O6 Sn2 Ti1 Zr1 in P4mm, No. 99 by DFT-PBEsol => directionally averaged hole effective mass (harmonic mean) 0.474 m0, relative total energy (Pmm2 phase taken as zero) -8.80 meV per atom
N3 Nb2 Ta1 in Cm, No. 8, biaxially strained by -1.5% in the (001) plane by DFT-PBE => maximum distance from N to its first-shell neighbors 2.267 Å, ε_⊥ (normal to the (001) plane) 0.908 %
Nb1 S3 Te1 W1 in Pm, No. 6 by PBE+D3(BJ) => minimum first-shell coordination distance d_min of Nb 2.418 Å, maximum distance from Nb to its first-shell neighbors 2.487 Å
Na1 O4 W2 in Fd-3m, No. 227 by WC (remark: doubtful: it includes the strain energy of another functional's geometry) => ΔH_f -1.4 eV/atom
α-beryllium dichloride, +3.6% equibiaxial strain in (001), other strain components zero by r²SCAN+D3(BJ) => average nearest-neighbor distance 2.028 Å, minimum first-shell coordination distance d_min of Cl 2.028 Å, maximum distance from Cl to its first-shell neighbors 2.028 Å
Al4 As1 P1 Sb2 in Cm, No. 8 by r²SCAN+rVV10 => directionally averaged hole effective mass (harmonic mean) 0.251 m0
PbTi2SnS6 in P4/mmm by DFT-PBE => unit-cell parameter a 4.759 Å, lattice parameter c 9.516 Å, calculated density 4.730 g cm⁻³, average nearest-neighbor distance 2.572 Å
TlPbI3 in Pm-3m by DFT-PBEsol => electron band mass 0.16 m0